Formula  Symmetry  Case  Method  Remark  ²⁹Si Fermi contact term [MHz]  Anisotropic ²⁹Si hyperfine constant b (A∥ = a + 2b) [MHz]
c-elemental silicon  -  substitutional Ga complexed with C at an interstitial site, charge 0, spin 1/2, about C2v symmetry, nucleus: Si with 4 Si at 2.36 to 2.37 Å, 4.95 Å from the atom with the most spin, mean of 4 alike  DD-PBE0 on HSE06 geometries  the isotropic part lacks core polarization  -5.95  -0.25
4H-SiC  P63mc  interstitial Co, 4H polytype, charge +1, spin 1, about C3v symmetry, nucleus: Si with 4 C at 1.86 to 1.93 Å and 1 Co at 2.52 Å, 2.52 Å from the atom with the most spin, mean of 3 alike  r2SCAN on HSE06 geometries  the isotropic part lacks core polarization  -7.37  -0.83